[MACE-MPA-0 (machine-learned potential)] La3In2 (Immm): V/N = 32.4 A^3/atom